Computed values

CsH2AsO4 (P21/m) by PBE -> d_min(Cs–first shell) 3.193 Å, longest Cs bond length in the first coordination shell 3.761 Å